## NaYTe₂ [R3̄m]
r²SCAN results
density: 4.80 g/cm³
energy above competing phases: -103 meV/atom
cohesive energy: 4.02 eV/atom

## YAu₇ [Fm3̄m], spin-unpolarized
r²SCAN results
formation energy: -0.25 eV per atom